First-principles data

transition-state theory on rev-vdW-DF2//r2SCAN+rVV10 predicts that the reaction O-H* + Ru(EtCp)2 → O-Ru(EtCp)* + EtCpH (Ru(EtCp)2 = bis(ethylcyclopentadienyl)ruthenium) at a full inhibitor layer of (diethylamino)trimethylsilane (bound by SiMe3(NEt2) + H* → SiC3H9* + C4H11N; 2.8 per nm²), less one molecule per cell, on a-SiO₂ with a surface OH coverage of 4.1 per nm² (1.45 nm² cell, gas at 10 Pa) (remark: not checked against measurements; one patch of a glass that a learned potential made; the slab has a lower form; with estimated vibrations) has a log10 of the net rate per site in s⁻¹ at 150 °C, for this reaction in the absence of competing ones of -23.7, a log10 of the net rate per site in s⁻¹ at 250 °C, for this reaction in the absence of competing ones of -19.8 and a log10 of the net rate per site in s⁻¹ at 350 °C, for this reaction in the absence of competing ones of -17.1.
transition-state theory on rev-vdW-DF2//r2SCAN+rVV10 gives the reaction [C5H7O2]* + Mo(NtBu)2(NMe2)2 → NMe2* + [C5H7O2]Mo(NtBu)2(NMe2)* (Mo(NtBu)2(NMe2)2 = bis(tert-butylimido)bis(dimethylamido)molybdenum) at a full inhibitor layer of acetylacetone (enol) (bound by Hacac + OH* → C5H7O2* + H2O; 3.6 per nm²), less one molecule per cell, on amorphous Al2O3 with 7.2 OH per nm² (1.11 nm² cell, gas at 10 Pa) (remark: not checked against measurements; a lower path may exist; crowded by its periodic images; one patch of a glass that a learned potential made; the product can fall back, so it assumes a further step that takes 1 s; the slab has a lower form; with estimated vibrations) a log10 of the net rate per site in s⁻¹ at 150 °C, for this reaction in the absence of competing ones of -30.8, a log10 of the net rate per site in s⁻¹ at 250 °C, for this reaction in the absence of competing ones of -28.5 and a log10 of the net rate per site in s⁻¹ at 350 °C, for this reaction in the absence of competing ones of -27.2.
transition-state theory on r2SCAN+rVV10 gives the reaction [C4H10N]* + MoCl5 → Cl* + [C4H10N]MoCl4 at a full inhibitor layer of butylamine (bound by BuNH2 → C4H10N* + ½ H2; 6.1 per nm²) on clean (110) surface of tungsten (1.48 nm² cell, gas at 10 Pa) (remark: not checked against measurements; each molecule is taken to wait as the bound ion; from a constrained structure, not a true saddle; other bonds change too; the adsorbed precursor is ionized, so this holds only at about one per cell; the top may be a constrained point on the way into the layer; with estimated vibrations) a log10 of the net rate per site in s⁻¹ at 250 °C, for this reaction in the absence of competing ones of -3.5, a log10 of the net rate per site in s⁻¹ at 400 °C, for this reaction in the absence of competing ones of -1.9 and a log10 of the net rate per site in s⁻¹ at 550 °C, for this reaction in the absence of competing ones of -1.6.
transition-state theory on rev-vdW-DF2//r2SCAN+rVV10 predicts that the reaction O-H* + Ru(tmm)(CO)3 → O-Ru(CO)3(tmm·H)* (Ru(tmm)(CO)3 = tricarbonyl(trimethylenemethane)ruthenium) on a-HfO₂ with a surface OH coverage of 6.7 per nm² (1.19 nm² cell, gas at 10 Pa) (remark: this method missed its lab check on sticking probabilities; one patch of a glass that a learned potential made; the product can fall back, so it assumes a further step that takes 1 s) has a log10 of the net rate per site in s⁻¹ at 150 °C, for this reaction in the absence of competing ones of -11.1, a log10 of the net rate per site in s⁻¹ at 250 °C, for this reaction in the absence of competing ones of -11.7, a log10 of the net rate per site in s⁻¹ at 350 °C, for this reaction in the absence of competing ones of -12.2 and a log10 of the net rate per site in s⁻¹ at 450 °C, for this reaction in the absence of competing ones of -12.5.
transition-state theory on r2SCAN+rVV10 predicts that the reaction O-H* + Ru(EtCp)(NC4H4) → O-Ru(NC4H4)* + EtCpH (Ru(EtCp)(NC4H4) = (ethylcyclopentadienyl)(pyrrolyl)ruthenium) on TiN(111) with θ(O) = 1 at the next N sites and θ(H) = 1/3 on top of the O (0.93 nm² cell, gas at 10 Pa) (remark: this method missed its lab check on sticking probabilities; the path was followed in a higher electronic state; with estimated vibrations) has a log10 of the net rate per site in s⁻¹ at 150 °C, for this reaction in the absence of competing ones of -15.6, a log10 of the net rate per site in s⁻¹ at 250 °C, for this reaction in the absence of competing ones of -12.2, a log10 of the net rate per site in s⁻¹ at 350 °C, for this reaction in the absence of competing ones of -10.4 and a log10 of the net rate per site in s⁻¹ at 450 °C, for this reaction in the absence of competing ones of -9.1.
transition-state theory on optB88-vdW//r2SCAN+rVV10 gives the reaction H2 → H* + H* on clean (101̄0) surface of ruthenium (0.92 nm² cell, gas at 10 Pa) (remark: r2SCAN+rVV10 missed its lab check on barriers; assumes that the H is carried off; its electronic state is in doubt; no saddle was found; r2SCAN+rVV10's magnetism here may be an artefact; the adsorbed molecule has a nearly broken bond) a log10 of the net rate per site in s⁻¹ at 150 °C, for this reaction in the absence of competing ones of 5.3, a log10 of the net rate per site in s⁻¹ at 250 °C, for this reaction in the absence of competing ones of 5.2, a log10 of the net rate per site in s⁻¹ at 350 °C, for this reaction in the absence of competing ones of 5.2 and a log10 of the net rate per site in s⁻¹ at 450 °C, for this reaction in the absence of competing ones of 5.1.
transition-state theory on ωB97M-V//r2SCAN+rVV10 predicts that the reaction [CHO2]* + Mo(CO)6 → [CHO2]Mo(CO)5* + CO at a full inhibitor layer of HCOOH (bound by HCOOH + NH2* → CHO2* + NH3; 4.3 per nm²) on amorphous Si₃N₄ with 4.3×10¹⁴ cm⁻² NH₂ and 4.3×10¹⁴ cm⁻² NH (1.16 nm² cell, gas at 10 Pa) (remark: not checked against measurements; an unconfirmed saddle; its edge-sharing tetrahedra may be unusually reactive; one patch of a glass that a learned potential made; the separated products may be too high; the slab has a lower form; with estimated vibrations) has a log10 of the net rate per site in s⁻¹ at 150 °C, for this reaction in the absence of competing ones of -9.3, a log10 of the net rate per site in s⁻¹ at 250 °C, for this reaction in the absence of competing ones of -7.4 and a log10 of the net rate per site in s⁻¹ at 350 °C, for this reaction in the absence of competing ones of -6.1.
transition-state theory on r2SCAN+rVV10 gives the reaction MoOF4 → MoOF3* + F* at a full inhibitor layer of (dimethylamino)trimethylsilane (bound by SiMe3(NMe2) → SiC5H14N* + ½ H2; 2.0 per nm²), less one molecule per cell, on clean (110) surface of molybdenum (1.54 nm² cell, gas at 10 Pa) (remark: not checked against measurements; an upper limit; with estimated vibrations) a log10 of the net rate per site in s⁻¹ at 250 °C, for this reaction in the absence of competing ones of 4.2, a log10 of the net rate per site in s⁻¹ at 400 °C, for this reaction in the absence of competing ones of 4.2 and a log10 of the net rate per site in s⁻¹ at 550 °C, for this reaction in the absence of competing ones of 4.1.
transition-state theory on rev-vdW-DF2//r2SCAN+rVV10 predicts that the reaction AcOH → C2H3O2* + H* (AcOH = acetic acid) on AlN(0001) with 75% of the surface Al atoms bearing NH₂ and 25% bearing NH₃ (1.00 nm² cell, gas at 10 Pa) (remark: this method missed its lab check on sticking probabilities; the polar slab has an unscreened field; the product can fall back, so it assumes a further step that takes 1 s) has a log10 of the net rate per site in s⁻¹ at 150 °C, for this reaction in the absence of competing ones of -4.7, a log10 of the net rate per site in s⁻¹ at 250 °C, for this reaction in the absence of competing ones of -6.3, a log10 of the net rate per site in s⁻¹ at 350 °C, for this reaction in the absence of competing ones of -7.4 and a log10 of the net rate per site in s⁻¹ at 450 °C, for this reaction in the absence of competing ones of -8.1.
transition-state theory on rev-vdW-DF2//r2SCAN+rVV10 gives the reaction RuO4 → RuO3* + O* at a full inhibitor layer of 1,3-dimethylimidazol-2-ylidene (bound by IMe → C5H7N2* + ½ H2; 3.4 per nm²), less one molecule per cell, on clean (111) surface of copper (1.48 nm² cell, gas at 10 Pa) (remark: not checked against measurements; the inhibitors move aside, over an unknown barrier; the product can fall back, so it assumes a further step that takes 1 s; with estimated vibrations) a log10 of the net rate per site in s⁻¹ at 150 °C, for this reaction in the absence of competing ones of -4.9, a log10 of the net rate per site in s⁻¹ at 250 °C, for this reaction in the absence of competing ones of -3.8 and a log10 of the net rate per site in s⁻¹ at 350 °C, for this reaction in the absence of competing ones of -3.1.
transition-state theory on r2SCAN+rVV10 gives the reaction BuSH → SBu* + H* (by S-H scission; BuSH = butanethiol) on a-TiO₂ with a surface OH coverage of 4.1 per nm² (1.46 nm² cell, gas at 10 Pa) (remark: this method missed its lab check on sticking probabilities; one patch of a glass that a learned potential made; the product can fall back, so it assumes a further step that takes 1 s; the product is barely a minimum; with estimated vibrations) a log10 of the net rate per site in s⁻¹ at 150 °C, for this reaction in the absence of competing ones of -5.7, a log10 of the net rate per site in s⁻¹ at 250 °C, for this reaction in the absence of competing ones of -7.4, a log10 of the net rate per site in s⁻¹ at 350 °C, for this reaction in the absence of competing ones of -8.6 and a log10 of the net rate per site in s⁻¹ at 450 °C, for this reaction in the absence of competing ones of -9.4.